First-principles data

Mo2STe3 (P3m1), neutral Te vacancy (site 3 of 3), 24-atom cell, from the pure elements | rev-vdW-DF2 | ΔEf 2.4 eV
RhGaSe3, Sn substituting for Ga in a sheet, 1 in every 4 substituted | DFT-LDA | work function φ 5.3 eV
cubic ScRhCu4 (#216), Hf substituting for Sc, 1 in every 4 substituted | WC | energy of substitution 0.0 eV
monoclinic BaPt2GeBi(010) surface (#11), slab thickness = 4.7 Å | r2SCAN meta-GGA | mean nearest-neighbor separation 2.632 Å | vertical distance between the film's topmost and bottommost nuclei 3.106 Å | min. internuclear distance 2.479 Å
tetragonal RhPt3(110) surface (#123), slab thickness = 3.9 Å | TASK | work function φ 5.5 eV
Ni5Sn (R32), neutral Sn-on-Ni antisite (next to 10 Ni and 2 Sn), 24-atom cell, Ni-rich | BLYP (remark: doubtful: it includes the strain energy of another functional's geometry) | ΔEf 1.2 eV
rhombohedral ScAu4Zn2Al (#166) | DFT (PBEsol) | electronic density of states near the Fermi level (within about 0.4 eV) 0.367 states/eV per atom
orthorhombic Y2Ni3B6(010) surface (#65), slab thickness = 8.6 Å | MS-PBEl | electronic density of states near the Fermi level (within about 0.2 eV) 0.530 states/eV per atom